First-principles data

(110)-oriented PbSn4Se5 surface (I4/mmm), 6.0 Å thin film / rVV10 (remark: doubtful: it includes the strain energy of another functional's geometry) / surface energy: 0.3 J/m2
(010)-oriented Mg3Zn3SSe5 surface (Cm), 18.5 Å thin film / HSE06@PBE / ionization energy: 6.6 eV
Cu2InAlO4 (P-6m2), substitutional nitrogen on the oxygen site (N_O) (site 4 of 4), doped with 12.5% nitrogen / GGA-PBEsol / a-axis lattice constant: 3.082 Å / cell parameter along the c axis: 23.10 Å / mean distance between the dopant and its 4 nearest neighbours: 1.958 Å / relative variation of the volume per atom: 0.976 %
BiVC2, 2D slab / GGA-PBEsol (remark: doubtful) / ionization energy: 5.9 eV
Ba2Sr2Zr2SnPbO12 (P-4m2) / GGA-PBEsol (remark: doubtful: the cell and its end members may not have kept one structure) / excess enthalpy over a mechanical mixture of P42/mmc BaSrZrSnO6 and P42/mmc BaSrZrPbO6: 1.265 meV atom⁻¹
In6Ga4P6SbAs3 (Pm) / PET-MAD-S 1.6 (machine-learned potential) / bulk modulus B_0: 62 GPa
ilmenite-type ZnSnO3 (R-3), (0001) surface, 19.1 Å film / GGA-PBEsol (remark: doubtful: it includes the strain energy of another functional's geometry) / surface energy: 0.5 J/m2
alpha-Si3N4 (P31c), B substituting for Si (site 2 of 2), 1 in 12 / GGA-PBEsol / energy of substitution: 2.7 eV